ordered ScTe0.5S0.5 (R-3m); PBEsol; density of states within about 0.2 eV of the Fermi level: 0.461 states/eV per atom; mean Fermi velocity: 2.866 10⁵ m/s; shear modulus (Hill average): 47.66 GPa; Young's modulus (Hill average): 121.0 GPa; elastic constant C11: 144.1 GPa; elastic constant C12: 53.44 GPa
Zn2SnSiSb2P2 (P1); LDA; energy of formation: -0.09 eV per atom
Ti4Si3Pt (Cmmm); PBEsol (remark: doubtful: it relaxed to a cell whose proportions differ from the given one's by over 8%); resistivity at 300 K: 32.7 μΩ cm
ZrCoZn (Cmcm), +0.8% uniaxial strain along [001]; PBEsol+DMFT; calculated band gap: 0.00 eV
karelianite (divanadium trioxide); optB88-vdW; net moment: 0.44 μB per atom
CdHfN2 (R-3m); PBEsol; energy of formation: -0.83 eV per atom
zincblende magnesium telluride; PBEsol; mean lattice thermal conductivity at 300 K: 10.87 W/(m K); mean lattice thermal conductivity at 300 K with a single isotope of each element: 11.21 W/(m K)
VPtGe (P21/m); r2SCAN; volume: 14.5 Å³ per atom
Ba2Ag5YSe5S (Cm); r2SCAN; static permittivity: 15.0
AgTaCl6 (R-3), +0.75% (0001) biaxial strain; HSE06; volume: 27.1 Å³ per atom
SrAg2S2 (I41/amd), uniaxially strained by -2% along [110]; HSE06; calculated band gap: 2.95 eV
Ga2SSe2 (Imm2); HLE17; hole mass (harmonic mean over directions): 1.446 m_e